Simulation summary

With RPBE, we obtain for the boron-bismuth pair (B_Ge–Bi_Ge) in diamond-cubic Ge (C3v-symmetric defect of charge 0, computed at the measured unit-cell dimensions) an average distance between the defect B and its 3 neighbouring Ge atoms in a supercell of 64 lattice sites sampled at a single k-point of 2.121 Å.